DFT results

Si→B substitution at the coincident-site-lattice interface of C54 TiSi₂(001) and body-centered cubic Ta(110), substituting on the most compressed Si site, one solute atom per 1.18 nm², matched at 6:15 surface cells, rotated by 10.7°, Ta strained by 1.6% and 0.2%, with a the shortest axis and c the longest by r2SCAN (remark: not checked against measurements; an idealized interface, with no sites tried inside the Ta; may depend strongly on the coverage) -> segregation energy from a substitutional site in bulk TiSi2 (negative if bound) -1.73 eV
P on the Ti site at the (101) twin boundary in C54 TiSi₂, substituting on the most compressed Ti site, one solute atom per 0.80 nm², with a the shortest axis and c the longest by r2SCAN (remark: not checked against measurements) -> segregation energy from a substitutional site in bulk TiSi2 (negative if bound) 0.06 eV